DFT results

optB88-vdW on rev-vdW-DF2 geometries predicts that an ordered monolayer of the alcohol C10H5F17O (R-OH → RO* + ½ H2, R = 1H,1H,2H,2H-perfluorodecyl) on bare Au(111) (remark: this kind of calculation missed its lab check; without the herringbone reconstruction) has an optimal packing density among 2.29, 2.75 and 3.43 (lowest energy per molecule) of 3.43 molecules/nm².

r2SCAN+rVV10 predicts that the band of the bend of OH bonded to Al and Si (one mode per cell) at the reacting site after the step O-SiMe3* + AlCl3 → O-AlCl2* + SiMe3Cl (earlier: SiMe3(NMe2) binds at O-H and loses NMe2 as HNMe2) on low-cristobalite SiO$_{2}$(101) (single-silanol coverage: 4.9 nm⁻²) (1.6 nm² cell) (remark: such values missed their lab check in r2SCAN+rVV10; the product may have lower forms) has a harmonic vibrational wavenumber ν̃ of 1262 cm^-1 and a harmonic frequency with H replaced by D of 953 cm^-1.

r2SCAN+rVV10 on rescaled PBEsol geometries predicts that the step along [010] on the (100) surface of Ni [Fm-3m] (unreconstructed, one layer high, from the vicinal (501) surface with terraces 8.7 Å wide) (remark: such dipoles came out smaller than the few measured ones) has a step-induced dipole moment μ per edge repeat (μ > 0 lowers the work function) of 0.240 D.

r2SCAN molecular dynamics gives the recoil ejection of HfF from the surface of initially bare amorphous HfO$_{2}$ surface with O replaced by 2 F (10.0 per nm²) (kick along the outward normal to the group HfF as a whole with ligands that it shared with its neighbours, which has 5 Hf-O, 2 Hf-F and 1 F-Hf bonds to the surface and whose Hf lies 3.97 Å below the highest atom, 1.19 nm² cell at 0 K, one trajectory after a recoil of 21.07 eV, the departing fragment being the kicked atoms with any ligands that hung on them, less any that have broken away) (remark: may be off, as the trajectory didn't conserve energy well; a learned potential made the glass) a vertical rise of the escaping fragment at 109.79 fs of 3.55 Å, a vertical rise of the escaping fragment at 130.51 fs of 4.05 Å, a vertical rise of the escaping fragment at 154.87 fs of 4.52 Å, a vertical rise of the escaping fragment at 191.81 fs of 5.00 Å, a vertical rise of the escaping fragment at 239.66 fs of 5.52 Å and a vertical rise of the escaping fragment at 298.92 fs of 6.01 Å.

DD-PBE0 on HSE06 geometries gives B on Mg's site next to B on Mg's site in MgO [Fm-3m] (charge -1, spin 1/2, about C2v symmetry, nucleus: B with 2 O at 1.44 to 1.50 Å, 1 B at 1.55 Å and 1 Mg at 2.39 Å, part of the defect and with the most spin, mean of 2 alike) a ¹¹B isotropic HFCC of 0.18 MHz, an axial part b of the boron-11 hyperfine tensor (where A∥ = a + 2b) of 27.1 MHz, a boron-11 quadrupole coupling constant (QCC) of -2.59 MHz and a Voronoi spin population of the atom of 0.323 electrons.

optB88-vdW//rev-vdW-DF2 predicts that (CH3)2NNH2_ad on the iridium (111) facet already bearing Cp ligands at a surface density of 1.9 nm⁻² (surface cell area 1.61 nm²) (remark: the same calculation in rev-vdW-DF2 missed its lab check on clean surfaces; the layer has a lower arrangement that the search missed; the clean surface's cell may differ in width) has an E$_{ads}$ − E$_{ads}$(clean surface), positive if weaker of 0.40 eV.

DD-r2SCAN gives the (Mg$_{Al}$–N$_{O}$) defect complex in θ-alumina [C2/m] (in its lowest form at each charge) (remark: the pair may not be bound; not checked against measurements) a relaxation volume for q = -1, E$_{F}$ at the VBM of 7.6 Å3 and an Ω$_{rel}$ for q = -1 with E$_{F}$ at the conduction-band minimum of 0.4 Å3.

PBEsol ΔSCF on r2SCAN+rVV10 geometries predicts that a C atom (bonded to 3 H and N; C-N 1.46 Å) of intact adsorbed SiH2(NMe2)2 on Ru(0001) surface with a 1/4 ML p(2×2) oxygen adlayer in hcp hollow sites (coverage 0.99 per nm²) (remark: not checked against measurements; at best metastable, as a reacted form is lower; a bond of the surface opens) has a core-level C 1s binding-energy shift (relative to C bonded to 3 H and N in gaseous SiH2(NMe2)2, after adding the adsorbate-free surface's work function) of -0.89 eV.

r2SCAN+rVV10 gives a single W adatom on Si(100)-(2×1):H (1 H per Si dimer atom) (remark: this method missed its lab check on metal adatoms; the adatom is metastable, as it's lower once it enters or rearranges the surface; it lies within the top layers, so is no ordinary adatom; it has partly or wholly broken a bond of the surface) an adsorption energy relative to the free atom (negative = bound) of -3.713 eV.

DD-r2SCAN + one-dimensional multiphonon theory with HSE06 coupling gives the (F$_{O}$–Li$_{Zn}$) defect complex in IGZO (InGaZnO$_{4}$) [P2/m] (with its cations ordered, on the O site with 3 In + 1 Zn neighbours at a mean 2.12 Å, net spin 1 μB at charge +1 and 0 μB at charge 0, in a metastable form at charge +1) (remark: from an extrapolated curve; such values missed their lab check badly, and real capture can be far faster) a hole capture cross section by direct multiphonon emission at room temperature for the defect in charge state 0 of 1.4e-14 cm².

r²SCAN predicts that a Ga atom (bonded to 4 O; 3.43 Å from the defect) at interstitial H (charge -1; as a hydroxyl; nearest metals Ga at 2.4 Å, Ga at 2.5 Å, Ga at 2.5 Å, Ga at 2.7 Å and Ga at 2.8 Å) in amorphous ternary oxide containing indium and gallium in a mole ratio of 1 to 5 (remark: not checked against measurements; a learned potential made the glass; metals trap two of the electrons, and in HSE06 such forms are almost never as stable as charge +1; without the cell's charged background, about 0.2 eV higher per unit of positive charge; with the core hole its sign may differ) has an initial-state ΔBE(Ga 1s) vs. the Ga mean in the defect-free film of 0.15 eV and a Ga 1s BE shift (initial state only, same atom, defective minus pristine) of -0.15 eV.

BEEF-vdW on rev-vdW-DF2 geometries gives an ordered monolayer of the silanetriol C12H25F3O3Si (O-H* + R-Si(OH)3 → O-Si(OH)2R* + H2O, R = 12,12,12-trifluorododecyl) on β-Si3N4(0001) with 6.0 OH and 6.0 NH per nm² (remark: not checked against measurements; the silanes aren't cross-linked; the uncoated surface has a lower, rebuilt form; a small difference, which magnifies errors) an incremental reaction energy per added molecule (2.00 → 4.00 nm⁻², negative if exothermic) of -0.2 eV.